DFT results

compound  symmetry  method  E_form [eV per atom]
orthorhombic Cu2RhTa  Pmmn  SevenNet-l3i5 (machine-learned potential)  -0.25
rhombohedral BaCuGe2  R-3m  MACE-MPA-0 (machine-learned potential)  -0.33
orthorhombic AuBa4CuSi6  Fmm2  SevenNet-0 (machine-learned potential)  -0.53
CsYS2  P63/mmc  MACE-MPA-0 (machine-learned potential)  -1.85